| compound | symmetry | method | result |
|---|---|---|---|
| Ga1 O8 Si2 V1 | I-4m2, No. 119 | PBE | density 4.375 g/cm³; mean distance to the nearest neighbour 1.685 Å; lattice constant a 6.188 Å; lattice constant c 6.043 Å; mean distance from the Ga site to its 8 nearest neighbours 2.140 Å |
| Mg1 O2 Zn1 | Cm, No. 8 | SevenNet-0 (machine-learned potential) | volume 12.3 Å³ per atom |